Calculated properties

Within PET-OMAD-S (machine-learned potential), Pt2NBr in P-4m2, #115 is found to have a bulk modulus of 122 GPa. Al5BP6 in Cm, #8 was studied in DFT-PBEsol, where its bulk modulus equals 95 GPa. Within PET-OMat-S (machine-learned potential), FeSi-type RuSi in P213 is found to have a bulk modulus of 192 GPa. Within SevenNet-l3i5 (machine-learned potential), ScInAl2O6 in R3, #146 is found to have a bulk modulus of 174 GPa. RhPtCo3Al10 in Pm, #6 was studied in MACE-MPA-0 (machine-learned potential), where its bulk modulus equals 135 GPa. Within MACE-MPA-0 (machine-learned potential), NbOsO4 in Cmmm is found to have a bulk modulus of 215 GPa. cesium hexachlororhenate in Fm-3m, #225 was studied in DFT-r2SCAN, where its bulk modulus equals 13 GPa. Within SevenNet-l3i5 (machine-learned potential), ordered Cd0.25Zn0.75Te in P-43m, #215 is found to have a bulk modulus of 42 GPa. Hf4TiCN4 in R3m, #160 was studied in SevenNet-l3i5 (machine-learned potential), where its bulk modulus equals 255 GPa. Within DFT-PBE, Al3NPAs in P3m1 is found to have a bulk modulus of 90 GPa. Within MACE-MPA-0 (machine-learned potential), chalcopyrite MgSiAs2 in I-42d is found to have a bulk modulus of 69 GPa. Within DFT (LDA), CuPt-type In0.5Ga0.5P is found to have a bulk modulus of 75 GPa. CoNiSn8 in C222, #21 was studied in MACE-MPA-0 (machine-learned potential), where its bulk modulus equals 62 GPa. CdHgZnTe3 in Imm2 was studied in PET-OMAD-S (machine-learned potential), where its bulk modulus equals 43 GPa. Within SevenNet-0 (machine-learned potential), KLaZr2O6 in P4/mmm, #123 is found to have a bulk modulus of 159 GPa. Within DFT-PBE, PbSnS2 in P4/mmm, #123 (in the unit cell of PbSnSe2) is found to have a bulk modulus of 33 GPa.